Calculated properties

[ωB97X-D3(BJ)] the gas-phase insertion Pt(CH3)3Cp + SiF2 → Pt(SiF2CH3)(CH3)2Cp: r(Pt–C) of the reacting bond in the first reactant = 2.05 Å, Pt-C Mayer BO (reacting bond, reactant 1) = 0.94, Pt Hirshfeld charge (first reactant) = 0.49 e
[ωB97X-D3(BJ)] the product complex of the gas-phase ligand exchange PtH(CH3)(CO)2 + BH3 → PtH2(CO)2 + BH2CH3, singlet: length of the Pt–C bond that is cleaved in the reaction = 3.47 Å, bond order (Mayer) of the Pt–C bond broken on going from reactants to products = 0.00, length of the B–H bond that is cleaved in the reaction = 1.33 Å, bond order (Mayer) of the B–H bond broken on going from reactants to products = 0.57, Pt–H distance (bond formed in the reaction) = 1.84 Å, Mayer bond order (MBO) of the Pt–H bond created during the reaction = 0.35